First-principles data

- B4CoFe2La2Pt in C222, #21: r²SCAN unit-cell parameter a 5.252 Å, unit cell dimension b 10.21 Å, c 5.255 Å, density 8.089 g/cc, mean nearest-neighbor separation 2.200 Å, shortest bond length from B to its first coordination sphere 1.936 Å
- Ir5Ni4 in I4/mmm: OFR2 mean density of states in a window of roughly ±0.2 eV centred on E_F 1.416 states/eV per atom, spin polarization around the Fermi energy -4.85 %, maximum atom-resolved spin moment 0.509 Bohr magnetons
- Au3In2 in Fddd: r²SCAN mean density of states in a window of roughly ±0.2 eV centred on E_F 0.291 states/eV per atom, total energy with respect to the P-3m1 structure 65.74 meV per atom
- V5Ni in P63/mmc: GGA-PBEsol mean density of states in a window of roughly ±0.4 eV centred on E_F 1.189 states/eV per atom